CHCHCCHCHC adsorbed on the Ru (101̄1) facet
functional: r²SCAN+rVV10//rev-vdW-DF2
remark: the same calculation in rev-vdW-DF2 missed its lab check
formation energy (against CH4(g) and H2(g)): 4.72 eV

low-density a-InGaZnO₄ (5.53 g/cm³) with interstitial F, site occupied as fluoride at defect charge -1, F bound 2.01 Å from Zn and 2.06 Å from In, electron chemical potential at the CBM, ½F₂ reference state
functional: hybrid DFT (HSE06)
remark: a learned potential made the glass; not checked against measurements; one site in one model
formation energy (charge -1): -3.83 eV

CCHCHCO adsorbed on Rh(111)
functional: RPBE//rev-vdW-DF2
remark: the same calculation in rev-vdW-DF2 missed its lab check
formation energy (against CH4(g), H2O(g) and H2(g)): 5.92 eV

CH₃CHCH adsorbed on the Mo (111) facet
functional: r²SCAN+rVV10//rev-vdW-DF2
remark: the same calculation in rev-vdW-DF2 missed its lab check
formation energy (against CH4(g) and H2(g)): 1.90 eV

CCH₂CH₂C adsorbed on the Ir (211) facet
functional: optB88-vdW//rev-vdW-DF2
remark: the same calculation in rev-vdW-DF2 missed its lab check
formation energy (against CH4(g) and H2(g)): 2.64 eV